Simulation summary

Calculations on YPd2In (Fm-3m) with r²SCAN yield an In 5p orbital occupancy per atom of 2.3 and a barycentre of the filled part of the In 5p band referenced to the Fermi energy of -2.66 eV.

Calculations on Y4SbTe3 (Pm-3m) with r2SCAN+rVV10 yield an Y 4d orbital occupancy per atom of 2.2, a Sb 5s orbital occupancy per atom of 1.5, a barycentre of the filled part of the Sb 5s band referenced to the Fermi energy of -10.10 eV, a Sb 5p orbital occupancy per atom of 3.9, a barycentre of the filled part of the Sb 5p band referenced to the Fermi energy of -3.12 eV and a Te 5s orbital occupancy per atom of 1.6.

With r2SCAN+rVV10, we obtain for KAlP2S6 (Fdd2) a K 3p orbital occupancy per atom of 6.0, a VBM-referenced center of mass of the occupied K 3p partial DOS of -12.37 eV, an Al 3p orbital occupancy per atom of 1.7, a P 3p orbital occupancy per atom of 2.9, a S 3p orbital occupancy per atom of 4.6 and a VBM-referenced center of mass of the occupied S 3p partial DOS of -2.14 eV.

Calculations on C6H13NO4 (P2/c) with r2SCAN+rVV10 yield a N 2p orbital occupancy per atom of 3.7 and a VBM-referenced center of mass of the occupied N 2p partial DOS of -6.86 eV.

With r2SCAN+U, we obtain for Tl3TiF6 (Immm) a Tl 6s orbital occupancy per atom of 1.8, a VBM-referenced center of mass of the occupied Tl 6s partial DOS of -5.26 eV, a Tl 6p orbital occupancy per atom of 0.4, a VBM-referenced center of mass of the occupied Tl 6p partial DOS of -5.99 eV, a Ti 3d orbital occupancy per atom of 2.0 and a VBM-referenced center of mass of the occupied Ti 3d partial DOS of -3.65 eV.

Calculations on YAcW2N6 (C2/c) with r²SCAN yield a W 5d orbital occupancy per atom of 3.5, a VBM-referenced center of mass of the occupied W 5d partial DOS of -3.62 eV, a N 2p orbital occupancy per atom of 4.0 and a VBM-referenced center of mass of the occupied N 2p partial DOS of -2.33 eV.

With r²SCAN, we obtain for MgRh4CuGa2 (P4/mmm) a Ga 4p orbital occupancy per atom of 2.3 and a barycentre of the filled part of the Ga 4p band referenced to the Fermi energy of -3.65 eV.

Calculations on BaPtZnSn2 (P4/nmm) with r²SCAN yield a Ba 5p orbital occupancy per atom of 6.0, a barycentre of the filled part of the Ba 5p band referenced to the Fermi energy of -13.54 eV, a Pt 5d orbital occupancy per atom of 9.1, a barycentre of the filled part of the Pt 5d band referenced to the Fermi energy of -3.43 eV, a Zn 3d orbital occupancy per atom of 10 and a barycentre of the filled part of the Zn 3d band referenced to the Fermi energy of -7.42 eV.

With r²SCAN, we obtain for CuAuGa2 (Imm2) a Ga 4p orbital occupancy per atom of 2.3 and a barycentre of the filled part of the Ga 4p band referenced to the Fermi energy of -4.12 eV.

With r²SCAN, we obtain for Sr3Cu2TaO9 (P-3m1) a Cu 3d orbital occupancy per atom of 8.9, a barycentre of the filled part of the Cu 3d band referenced to the Fermi energy of -3.47 eV, a Ta 5d orbital occupancy per atom of 2.5, a barycentre of the filled part of the Ta 5d band referenced to the Fermi energy of -3.96 eV, an O 2p orbital occupancy per atom of 5.1 and a barycentre of the filled part of the O 2p band referenced to the Fermi energy of -2.30 eV.

Calculations on BaY2Cl8 (C2/c) with r2SCAN+rVV10 yield a Ba 5p orbital occupancy per atom of 6.0, a VBM-referenced center of mass of the occupied Ba 5p partial DOS of -10.65 eV, an Y 4d orbital occupancy per atom of 1.6, a Cl 3p orbital occupancy per atom of 5.5 and a VBM-referenced center of mass of the occupied Cl 3p partial DOS of -1.43 eV.

Calculations on RbTlMgBr6 (P312) with r2SCAN+rVV10 yield a Rb 4p orbital occupancy per atom of 6.0, a VBM-referenced center of mass of the occupied Rb 4p partial DOS of -8.91 eV, a Tl 6s orbital occupancy per atom of 1.1, a VBM-referenced center of mass of the occupied Tl 6s partial DOS of -5.34 eV, a Tl 6p orbital occupancy per atom of 1.4 and a Br 4p orbital occupancy per atom of 5.5.

With r²SCAN, we obtain for Sr4ScIn5 (P4/mmm) a Sc 3d orbital occupancy per atom of 1.7, a barycentre of the filled part of the Sc 3d band referenced to the Fermi energy of -1.51 eV, an In 5s orbital occupancy per atom of 1.5, a barycentre of the filled part of the In 5s band referenced to the Fermi energy of -5.26 eV, an In 5p orbital occupancy per atom of 2.6 and a barycentre of the filled part of the In 5p band referenced to the Fermi energy of -1.47 eV.

Calculations on ordered NbTe0.5Se1.5 (P3m1) with r2SCAN+rVV10 yield a Se 4p orbital occupancy per atom of 4.3 and a barycentre of the filled part of the Se 4p band referenced to the Fermi energy of -3.13 eV.

With r²SCAN, we obtain for YMgGa3 (Cmcm) an Y 4d orbital occupancy per atom of 2.0, a barycentre of the filled part of the Y 4d band referenced to the Fermi energy of -2.14 eV, a Ga 4s orbital occupancy per atom of 1.1, a barycentre of the filled part of the Ga 4s band referenced to the Fermi energy of -6.91 eV, a Ga 4p orbital occupancy per atom of 2.6 and a barycentre of the filled part of the Ga 4p band referenced to the Fermi energy of -2.78 eV.

Calculations on Mg5NiRh4 (P4/mmm) with r²SCAN yield a Ni 3d orbital occupancy per atom of 9.1, a barycentre of the filled part of the Ni 3d band referenced to the Fermi energy of -1.38 eV, a Rh 4d orbital occupancy per atom of 8.9 and a barycentre of the filled part of the Rh 4d band referenced to the Fermi energy of -1.76 eV.

With r2SCAN+rVV10, we obtain for Ge2Te3 (R-3m) a Ge 4s orbital occupancy per atom of 1.7, a barycentre of the filled part of the Ge 4s band referenced to the Fermi energy of -8.04 eV, a Ge 4p orbital occupancy per atom of 2.4, a Te 5s orbital occupancy per atom of 1.8, a barycentre of the filled part of the Te 5s band referenced to the Fermi energy of -11.10 eV and a Te 5p orbital occupancy per atom of 4.1.

Calculations on KSn(SO4)F (P-1) with r²SCAN yield a K 3p orbital occupancy per atom of 6.0, a VBM-referenced center of mass of the occupied K 3p partial DOS of -11.85 eV, a Sn 5s orbital occupancy per atom of 1.7, a VBM-referenced center of mass of the occupied Sn 5s partial DOS of -3.42 eV, a Sn 5p orbital occupancy per atom of 1.0 and a VBM-referenced center of mass of the occupied Sn 5p partial DOS of -3.95 eV.

Calculations on Ba3IrIn (P21/c) with r²SCAN yield a Ba 5p orbital occupancy per atom of 6.0, a barycentre of the filled part of the Ba 5p band referenced to the Fermi energy of -14.24 eV, an Ir 5d orbital occupancy per atom of 8.5, a barycentre of the filled part of the Ir 5d band referenced to the Fermi energy of -2.14 eV, an In 5s orbital occupancy per atom of 1.6 and a barycentre of the filled part of the In 5s band referenced to the Fermi energy of -5.17 eV.

With r²SCAN, we obtain for YAg2Zn2 (C2/m) an Y 4d orbital occupancy per atom of 2.6, a barycentre of the filled part of the Y 4d band referenced to the Fermi energy of -2.21 eV, an Ag 4d orbital occupancy per atom of 9.8, a barycentre of the filled part of the Ag 4d band referenced to the Fermi energy of -5.17 eV, a Zn 3d orbital occupancy per atom of 10 and a barycentre of the filled part of the Zn 3d band referenced to the Fermi energy of -7.58 eV.

With r²SCAN, we obtain for Sr2Pt6SiP (R-3m) a Pt 5d orbital occupancy per atom of 9.1, a barycentre of the filled part of the Pt 5d band referenced to the Fermi energy of -3.45 eV, a Si 3p orbital occupancy per atom of 3.0, a barycentre of the filled part of the Si 3p band referenced to the Fermi energy of -4.45 eV, a P 3p orbital occupancy per atom of 3.7 and a barycentre of the filled part of the P 3p band referenced to the Fermi energy of -5.50 eV.

Calculations on C18H13Cl2NO2 (P-1) with r2SCAN+rVV10 yield a C 2p orbital occupancy per atom of 2.7, a VBM-referenced center of mass of the occupied C 2p partial DOS of -4.74 eV, a H 1s orbital occupancy per atom of 0.7, a VBM-referenced center of mass of the occupied H 1s partial DOS of -5.30 eV, an O 2p orbital occupancy per atom of 4.5 and a VBM-referenced center of mass of the occupied O 2p partial DOS of -3.99 eV.

With r²SCAN, we obtain for Li3Mg2F7 (Cmc2_1) a F 2p orbital occupancy per atom of 5.8 and a VBM-referenced center of mass of the occupied F 2p partial DOS of -1.29 eV.

With r2SCAN+U, we obtain for Y2NiF8 (C2/m) an Y 4d orbital occupancy per atom of 0.9, a VBM-referenced center of mass of the occupied Y 4d partial DOS of -3.79 eV, a Ni 3d orbital occupancy per atom of 8.1, a VBM-referenced center of mass of the occupied Ni 3d partial DOS of -1.46 eV, a F 2p orbital occupancy per atom of 5.6 and a VBM-referenced center of mass of the occupied F 2p partial DOS of -3.06 eV.

Calculations on NaLi2Bi3S6 (C2/m) with r²SCAN yield a Bi 6s orbital occupancy per atom of 2.0, a VBM-referenced center of mass of the occupied Bi 6s partial DOS of -9.76 eV, a Bi 6p orbital occupancy per atom of 2.1, a S 3p orbital occupancy per atom of 4.9 and a VBM-referenced center of mass of the occupied S 3p partial DOS of -2.08 eV.

With r²SCAN, we obtain for Li4CaIn8 (I4/mmm) an In 5s orbital occupancy per atom of 1.2, a barycentre of the filled part of the In 5s band referenced to the Fermi energy of -5.36 eV, an In 5p orbital occupancy per atom of 2.2 and a barycentre of the filled part of the In 5p band referenced to the Fermi energy of -2.86 eV.

Calculations on VMo2S4 (C2/m) with r²SCAN yield a V 3d orbital occupancy per atom of 3.8, a VBM-referenced center of mass of the occupied V 3d partial DOS of -1.88 eV, a Mo 4d orbital occupancy per atom of 5.1, a VBM-referenced center of mass of the occupied Mo 4d partial DOS of -3.56 eV, a S 3p orbital occupancy per atom of 4.5 and a VBM-referenced center of mass of the occupied S 3p partial DOS of -4.72 eV.

With r²SCAN, we obtain for SrHfGe2O7 (C2) a Hf 5d orbital occupancy per atom of 1.7, a VBM-referenced center of mass of the occupied Hf 5d partial DOS of -2.88 eV, a Ge 4s orbital occupancy per atom of 0.5, a VBM-referenced center of mass of the occupied Ge 4s partial DOS of -6.87 eV, a Ge 4p orbital occupancy per atom of 1.0 and a VBM-referenced center of mass of the occupied Ge 4p partial DOS of -3.77 eV.

Calculations on Sm3(BO3)S3 (P-1) with r²SCAN yield a Sm 5d orbital occupancy per atom of 1.6, a VBM-referenced center of mass of the occupied Sm 5d partial DOS of -3.50 eV, a B 2p orbital occupancy per atom of 1.0, a VBM-referenced center of mass of the occupied B 2p partial DOS of -6.13 eV, an O 2p orbital occupancy per atom of 4.9 and a VBM-referenced center of mass of the occupied O 2p partial DOS of -4.43 eV.

With r²SCAN, we obtain for MgScInS4 (Imma) a Sc 3d orbital occupancy per atom of 1.5, an In 5s orbital occupancy per atom of 0.9, a VBM-referenced center of mass of the occupied In 5s partial DOS of -6.43 eV, an In 5p orbital occupancy per atom of 1.5, a S 3p orbital occupancy per atom of 5.0 and a VBM-referenced center of mass of the occupied S 3p partial DOS of -1.94 eV.

With r2SCAN+rVV10, we obtain for AuGeTe3 (C2/m) an Au 5d orbital occupancy per atom of 9.6, a barycentre of the filled part of the Au 5d band referenced to the Fermi energy of -4.77 eV, a Ge 4s orbital occupancy per atom of 1.5, a barycentre of the filled part of the Ge 4s band referenced to the Fermi energy of -9.39 eV, a Ge 4p orbital occupancy per atom of 2.5 and a Te 5s orbital occupancy per atom of 1.9.

Calculations on Ra2ZnIrO6 (Fm-3m) with r²SCAN yield a Zn 3d orbital occupancy per atom of 9.9, a VBM-referenced center of mass of the occupied Zn 3d partial DOS of -5.58 eV, an Ir 5d orbital occupancy per atom of 6.1, a VBM-referenced center of mass of the occupied Ir 5d partial DOS of -4.83 eV, an O 2p orbital occupancy per atom of 5.1 and a VBM-referenced center of mass of the occupied O 2p partial DOS of -2.68 eV.